{"formula": "WSSe", "case": "nanosheet", "xc": "DFT (PBEsol)", "remark": "doubtful", "electron affinity χ [eV]": 4.00}